First-principles data

With DFT-r2SCAN, we obtain for CdCuOS (space group P4/nmm) a volume of 16 Å³/atom.